DFT results

Calculations on Sb_3 on clean Si(100)-p(2×2) with buckled dimers (lowest total energy among the structures sampled, no cluster-surface reaction) with GGA-PBEsol (remark: the same calculation in r2SCAN+rVV10 missed its lab check; the intact adatom is only metastable) yield an E<sub>b</sub>/n relative to isolated adatoms (positive = attractive) of 0.22 eV and an E<sub>detach</sub> (one atom to an isolated adatom) of -0.67 eV.
Calculations on a 6-atom Sn cluster on bare TaC(100) (lowest form found, unreacted with the surface) with GGA-PBEsol (remark: the same calculation in r2SCAN+rVV10 missed its lab check; a larger cell may hold a lower, longer shape) yield an E<sub>b</sub>/n relative to isolated adatoms (positive = attractive) of 0.06 eV, an E<sub>detach</sub> (one atom to an isolated adatom) of 0.03 eV, an energy required to break up into separate 4- and 2-atom clusters on the surface of -0.08 eV and an energy required to break up into separate 3- and 3-atom clusters on the surface of -0.09 eV.
With RPBE, we obtain for Mg_4 cluster adsorbed on Mo(110) (lowest total energy among the structures sampled, no cluster-surface reaction) (remark: the same calculation in r2SCAN+rVV10 missed its lab check; a larger cell may hold a lower, longer shape) an E<sub>b</sub>/n relative to isolated adatoms (positive = attractive) of 0.09 eV, an E<sub>detach</sub> (one atom to an isolated adatom) of 0.14 eV, an energy per atom relative to the bulk metal of -0.45 eV, an average energy per atom needed to remove all atoms of the cluster from the surface to vacuum as free atoms of 1.79 eV and an energy required to break up into separate 2- and 2-atom clusters on the surface of 0.19 eV.
Calculations on a 6-atom W cluster on hydroxylated monoclinic HfO2(-111), with 2.3 terminal OH and 2.3 bridging OH per nm² (lowest form found, unreacted with the surface) with rev-vdW-DF2 (remark: the same calculation in r2SCAN+rVV10 missed its lab check; rests on an intact structure that is metastable against reacting with the surface; a lower structure may have been missed) yield an E<sub>b</sub>/n relative to isolated adatoms (positive = attractive) of 3.20 eV, an E<sub>detach</sub> (one atom to an isolated adatom) of 3.98 eV, an energy per atom relative to the bulk metal of 2.84 eV, an average energy per atom needed to remove all atoms of the cluster from the surface to vacuum as free atoms of 5.89 eV, an energy required to break up into separate 4- and 2-atom clusters on the surface of 5.31 eV and an energy required to break up into separate 3- and 3-atom clusters on the surface of 5.60 eV.
Calculations on a 5-atom Mg cluster on bare GaAs(110) (lowest form found, unreacted with the surface) with GGA-PBEsol (remark: the same calculation in r2SCAN+rVV10 missed its lab check; a cluster fell apart in this method; the flat form isn't level) yield an E<sub>b</sub>/n relative to isolated adatoms (positive = attractive) of 0.07 eV, an energy per atom relative to the bulk metal of 0.12 eV, an average energy per atom needed to remove all atoms of the cluster from the surface to vacuum as free atoms of 1.60 eV and an energy required to break up into separate 3- and 2-atom clusters on the surface of 0.59 eV.
With rev-vdW-DF2, we obtain for a 5-atom Fe cluster on α-cristobalite SiO2(101) with 2.4 OSiMe3 and 2.4 OH per nm² (lowest form found, unreacted with the surface) (remark: the same calculation in r2SCAN+rVV10 missed its lab check; may include a change of the surface itself; an atom lies within the surface; includes the cost of raising sunken adatoms to the surface; rests on an intact structure that is metastable against reacting with the surface) an E<sub>b</sub>/n relative to isolated adatoms (positive = attractive) of 2.09 eV and an E<sub>detach</sub> (one atom to an isolated adatom) of 2.79 eV.